Simulation summary

We ran HSE06 on Na$_4$Ni$_2$AlGaF$_{14}$ (C2/m) (remark: not the ground state) and found that its net magnetic moment μ is 0.2 μB/atom. When a $\mathrm{Bi_{Pt}}$ center in CdPtF$_6$ (R$\bar{3}$) (1 in 4) is calculated with HSE06@PBE, the calculated largest spacing between adjacent energy levels near the Fermi level is 2.614 eV, the calculated energy separation between the highest filled and lowest empty states is 1.083 eV, the total spin magnetic moment of the cell is 1 μ_B and the maximum site-projected spin moment is 0.178 μ_B. When CaPd$_2$As$_2$ (I4/mmm) is calculated with PBEsol, the ΔE$_f$ is -0.7 eV atom⁻¹. When a neutral Sb-on-P antisite in In3P2Sb (I-4m2) (30-atom cell) is calculated with PBEsol, the mean outward displacement of first-shell atoms from the defect site is 0.204 Å and the displacement d$_{max}$ of the most displaced host atom is 0.248 Å. When the (001) surface plane of α-Ta (14.8 Å film) is calculated with r²SCAN, the N(E) within ~0.2 eV of E$_F$ is 0.913 states/eV per atom. We ran HSE06@PBE on the (10$\bar{1}$0) surface plane of AgCl (P6$_3$mc) (7.3 Å film) and found that its IP is 7.2 eV. Experimentally, AgCl (Fm-3m) has an ionisation energy of 6 eV (photoemission threshold). When Pb$_5$SSe$_2$Te$_2$ (R3m) is calculated with PBEsol, the electron effective mass is 0.12 m₀. When GaBNAs (Pmn2$_1$) is calculated with PBEsol, the ΔE$_f$ is -0.3 eV atom⁻¹. We ran PBE on the (010) surface plane of In$_4$NPAs$_2$ (Cm) (8.3 Å film) and found that its electron affinity χ is 4.3 eV. When the (11-20) surface of ZrWN2 (P-6m2) (7.3 Å film) is calculated with r²SCAN (remark: doubtful: it includes the strain energy of another functional's geometry), the specific surface energy is 1.0 J/m2. When ZrTa$_3$C$_4$ (Pm$\bar{3}$m) is calculated with PBE, the ΔE$_f$ is -0.7 eV atom⁻¹. We ran PBE+D3(BJ) on the (100) surface of Cd2ZnS2Se (Imm2) (6.1 Å film) and found that its IP is 5.8 eV. We ran r²SCAN on a neutral $\mathrm{P_{Ga}}$ center (site 1 of 6) in Ga$_3$PSb$_2$ (P3m1) (36-atom cell, from the pure elements) (remark: doubtful: it includes the strain energy of another functional's geometry) and found that its formation enthalpy is 1.9 eV. We ran PBE on Zr$_3$NbB$_8$ (P6/mmm) and found that its V/N is 10 Å3/atom. We ran LDA on a sheet of MoSTe (P63mc) (4 layers) (remark: doubtful) and found that its workfunction is 3.6 eV. We ran LDA on ZrGe$_2$Si$_3$N$_8$ (Pm) and found that its calculated band gap is 2.5 eV. When the (100) surface plane of TiNbO$_4$ (I$\bar{4}$m2) (3.9 Å film) is calculated with PBEsol, the workfunction is 4.2 eV. When a neutral $\mathrm{V_{Cd}}$ center (site 1 of 5) in Cd$_5$HgSe$_5$Te (P3m1) (36-atom cell) is calculated with PBEsol, the calculated energy separation between the highest filled and lowest empty states is 0.000 eV. When the (11$\bar{2}$0) surface plane of CuPt-type InAlP$_2$ (4.0 Å film) is calculated with HSE06@PBE, the IP is 6.2 eV. We ran r²SCAN on a nanosheet of TiSn$_2$S$_6$ (C2/m) (1 layer) and found that its electron affinity χ is 5.8 eV. When a neutral $\mathrm{V_{Ti}}$ center in Hf$_2$TiN$_3$ (P$\bar{3}$m1) (48-atom cell) is calculated with PBE, the N(E) within ~0.4 eV of E$_F$ is 0.326 states/eV per atom. When the (100) surface plane of TiPdSi$_2$ (Pmn2$_1$) (7.8 Å film) is calculated with PBEsol, the workfunction is 4.5 eV. When a neutral $\mathrm{As_{Sb}}$ center (site 2 of 4) in InGaAlSb$_2$As (Pm) (24-atom cell, from the pure elements) is calculated with PBE (remark: doubtful: it includes the strain energy of another functional's geometry), the formation enthalpy is -0.5 eV. We ran PBE on the (110) surface plane of AlN (F$\bar{4}$3m) (10.9 Å film) and found that its specific surface energy is 2.2 J/m2.